Simulation summary

## bixbyite indium oxide in Ia-3, cubic, As_O center, charge +1, As relaxed off the site
r2SCAN meta-GGA results
As–In distance (4th nearest In among the neighbors of As and of its original site): 3.25 Å
k_stretch(As–In) for the 4th closest In to As among those adjacent to it or to its initial site: 0.8 eV/Å²